Simulation summary

crystal, system, method, remark, "BE vs. interstitial F at depth 5.3 Å in Si (EF at Si midgap, positive = bound) [eV]"
added F atom at a regular Si-Si bond near the Si4O5N2/Si(001) interface, 0.1 Å from interface 2 on the amorphous Si4O5N2 side, HSE, one site in one model; a lower state of another sort isn't counted; its depth differs with its charge; not checked against measurements, 0.81